Simulation summary

Ti2MoGe6 (C222), (001) surface, 13.4 Å film / r²SCAN / nearest-neighbor distance averaged over all atoms 2.598 Å / vertical distance between the film's topmost and bottommost nuclei 11.38 Å / shortest interatomic contact 2.571 Å
(10-11) Hf4C3 surface (No. 166), 8.5 Å thick layer / r²SCAN / nearest-neighbor distance averaged over all atoms 2.180 Å / vertical distance between the film's topmost and bottommost nuclei 7.747 Å / shortest interatomic contact 2.023 Å
K3InBr4 (I4/mmm), (100) surface, 9.8 Å film / HSE / nearest-neighbor distance averaged over all atoms 3.285 Å / vertical distance between the film's topmost and bottommost nuclei 6.734 Å / shortest interatomic contact 3.244 Å
(100) D022 TaNi3 surface (No. 139), 7.2 Å thick layer / r²SCAN / nearest-neighbor distance averaged over all atoms 2.479 Å / vertical distance between the film's topmost and bottommost nuclei 5.409 Å / shortest interatomic contact 2.462 Å